Simulation summary

- monoclinic HfO2 [P21/c], S on O's site next to Zr on Hf's site, charge +1, spin 1/2, on the O site with 3 Hf at a mean 2.08 Å, about C1 symmetry, nucleus: O with 3 Hf at 2.08 to 2.14 Å, 2.58 Å from the atom with the most spin: hybrid DFT (HSE06) (remark: this charge is never the stable one) ¹⁷O isotropic hyperfine coupling constant -5.92 MHz, electron–nuclear dipolar coupling constant T for ¹⁷O (A∥ = A_iso + 2T) -4.50 MHz, eQV_zz/h at the ¹⁷O nucleus -1.38 MHz, EFG asymmetry (Vxx − Vyy)/Vzz 0.88, net spin within the atom's Voronoi cell 0.026 electrons, site-projected net spin of s character (PAW sphere) 0.001 electrons
- bare Mo(100), recoil ejection of Mo from the surface, kick 25° from the outward normal at a random open azimuth to the Mo atom, which has 9 Mo-Mo bonds to the surface and is outermost, 0.79 nm² cell at 0 K, one trajectory after a recoil of 8.699 eV: r2SCAN molecular dynamics instantaneous restoring force experienced by Mo at time 14.05 fs 3.56 eV/Å, instantaneous restoring force experienced by Mo at time 30.96 fs 2.16 eV/Å, instantaneous restoring force experienced by Mo at time 46.84 fs 1.96 eV/Å, instantaneous restoring force experienced by Mo at time 67.02 fs 1.65 eV/Å, instantaneous restoring force experienced by Mo at time 88.89 fs 1.39 eV/Å, instantaneous restoring force experienced by Mo at time 115.78 fs 1.15 eV/Å
- 2-atom Nb cluster on the bare InP(110) surface, most stable structure found, including reactions with the surface: r2SCAN+rVV10 (remark: this method missed its lab check; an atom lies within the surface; the lowest form lies wholly beneath the top layer; it reacts with the surface, and a lower structure may well be missing) E/atom above the bulk metal 0.86 eV, Eb/n relative to isolated gas-phase atoms (positive = bound) 5.90 eV
- monoclinic ZrO2, substitutional nitrogen on the oxygen site complexed with substitutional yttrium on the zirconium site, charge +1, spin 1/2, on the O site with 3 Zr at a mean 2.09 Å, about C1 symmetry, nucleus: O with 1 N at 1.38 Å and 3 Zr at 2.29 to 2.32 Å, 1.38 Å from the atom with the most spin: hybrid DFT (HSE06) ¹⁷O principal hyperfine coupling constant (smallest in magnitude) 8.11 MHz, ¹⁷O HFC principal value Aii (second largest in magnitude) 11.9 MHz, oxygen-17 hyperfine interaction tensor eigenvalue farthest from zero -59.9 MHz, core-polarization contribution to the ¹⁷O isotropic hyperfine coupling constant 17.3 MHz
- 2H-MoS2 [P63/mmc], O on S's site next to P on S's site, 2H polytype, at the measured lattice, charge -1, C3v symmetry, atom: the defect's O, with 3 Mo as neighbours: DFT (r2SCAN) largest eigenvalue of the on-site force-constant matrix (all other atoms held fixed) 16.1 eV/Å², intermediate principal value of the onsite force-constant tensor Φii (all other atoms clamped) 12.8 eV/Å², self-force constant along the softest principal axis with the rest of the lattice frozen 12.6 eV/Å²
- gas-phase protolysis Ti(N(CH3)2)3Cp + CH3OH → Ti(N(CH3)2)3(CH3O) + CpH: ωB97M-V//ωB97X-D3(BJ) Eckart tunneling correction factor for the highest transition state at 100 °C 2.9, Eckart tunneling correction factor for the highest transition state at 200 °C 1.9, Eckart tunneling correction factor for the highest transition state at 300 °C 1.5, Eckart tunneling correction factor for the highest transition state at 400 °C 1.4
- atomic Cl adsorbate on Si-terminated t-WSi2(112) with 12.1 preadsorbed Si/nm², surface cell area 1.24 nm²: optB88-vdW//rev-vdW-DF2 (remark: the same calculation in rev-vdW-DF2 missed its lab check on clean surfaces; the surface itself rearranges) adsorption energy E_ads (negative = bound) -3.52 eV, ΔΔE_ads vs. clean surface (positive = weaker binding) 0.28 eV
- gaseous CH2CN, name: cyanomethyl radical: G0W0@ωB97X-D3(BJ)//ωB97X-D3(BJ) (remark: not checked against measurements) ionization energy of occupied level 7, counted from the highest, degenerate levels grouped 17.0 eV, ionization energy of occupied level 8, counted from the highest, degenerate levels grouped 18.2 eV, ionization energy of occupied level 9, counted from the highest, degenerate levels grouped 24.4 eV, ionization energy of occupied level 10, counted from the highest, degenerate levels grouped 25.3 eV, ionization energy of occupied level 11, counted from the highest, degenerate levels grouped 28.7 eV
- Si0.5Ge0.5(100) with OH bonded to each dimer's Si and H bonded to its Ge, alternating from side to side along the dimer row, band of the antisymmetric deformation of CH3 bonded to Si (6 modes per cell) at the reacting site after the step O-H* + SiMe3(NMe2) → O-SiMe3* + HNMe2, cell area 1.2 nm²: rev-vdW-DF2 (remark: not checked against measurements; one random arrangement of the alloy; the product may have lower forms) IR intensity per cell with the field normal to the surface 11 km/mol
- the gas-phase dissociative electron attachment e⁻ + AsMe2(OSiMe3) → AsMe(OSiMe3)⁻ + CH3: r2SCAN-D4//ωB97X-D3(BJ) (remark: not checked against measurements) thermodynamic energy threshold E_thr at 0 K 1.70 eV
- reaction Ru(chd)(CO)3(g) + 2 O2(g) → Ru(s) + C6H6(g) + 3 CO2(g) + H2O(g), chd: 1,3-cyclohexadiene: optB88-vdW//rev-vdW-DF2 (remark: this method missed its lab check, putting depositions too far uphill) electronic energy of reaction -9.34 eV, free energy of reaction, ΔGr, at 200 °C and a partial pressure of 1 bar for each gas -10.41 eV, free energy of reaction, ΔGr, at 300 °C and a partial pressure of 1 bar for each gas -10.63 eV, free energy of reaction, ΔGr, at 400 °C and a partial pressure of 1 bar for each gas -10.86 eV
- alpha-Al2O3 [R-3c], C on O's site next to Ca on Al's site, in its lowest form at each charge: DFT (r2SCAN) (remark: the supercell may bias an open shell's anisotropy; not checked against measurements) minimum principal component of the elastic dipole tensor, charge state -1, Fermi level at the valence band maximum (positive for expansion) 17.7 eV, elastic dipole tensor, middle principal component, q = -1, EF at VBM, positive if the defect expands the lattice 29.8 eV, elastic dipole tensor, max. principal value (q = -1, EF at VBM, > 0 for expansion) 38.3 eV
- interstitial O2 in a-Ga2O3, sites beside voids, averaged: DD-PBE0 + transition-state theory with r2SCAN prefactors (remark: a learned potential made the glass; not checked against measurements; only 4 of 8 sites gave a value; it may sooner change its charge at most sites; a lower hop is often missed; one hop doesn't show how mobile it is) log10 of the lowest-barrier hop rate per second for O2 migration, charge 0, at 100 °C -26.5, log10 of the lowest-barrier hop rate per second for O2 migration, charge 0, at 250 °C -15.4, log10 of the lowest-barrier hop rate per second for O2 migration, charge 0, at 400 °C -9.3
- wurtzite AlN [P6_3mc], substitutional nickel on the aluminum site, charge -2, spin 1/2, about Cs symmetry, nucleus: Ni with 4 N at 2.06 to 2.18 Å, part of the defect and with the most spin: DD-PBE0 on HSE06 geometries (remark: transition-metal guests' couplings missed their lab check; the orbital term is left out, and may be large) dipolar hyperfine parameter T for ⁶¹Ni (A∥ = A_iso + 2T) -80.1 MHz
- gaseous Sn(CH3CH(CH3)O)Cl3: ωB97X-D3(BJ) dipole moment μ 2.36 D
- non-crystalline In–Ga–Zn oxide with [In]:[Ga]:[Zn] = 1:4:1, H on metal at an O vacancy holding one H (charge +1): HSE06 on r2SCAN geometries (remark: such values missed their lab check, which had only other elements; a learned potential made the glass; some sites include a lasting rearrangement of the glass) average absolute quadrupolar coupling constant C_Q of H-2, 3 sites bonded to 1 Ga and 1 Zn 0.087 MHz, average absolute quadrupolar coupling constant C_Q of H-2, 3 sites bonded to 1 In and 1 Ga 0.070 MHz